First-principles data

SOGGA11 run on LaPrSc2Pt4Ge4 in C2/m finished: magnetic moment = 0.17 μB/atom
rMS-RPBEl run on Ag2Au2GeSb3 in P4/mmm finished: density of states within about 0.4 eV of the Fermi level = 0.474 states/eV per atom